DFT results

tetragonal Co4Rh (space group No. 87) by r²SCAN => interband ε2 (3 eV) 18, interband ε2 (5 eV) 5.3
monoclinic PmErIn2Te4 (space group No. 10) by r²SCAN+rVV10 => states at Fermi level with spin-orbit coupling 0.03 per eV per atom